Simulation summary

rhombohedral Br1 Li3 S1 in R3c, #161 was studied in DFT-HSE06, where its calculated minimum vertical gap between the valence and conduction bands equals 5.19 eV.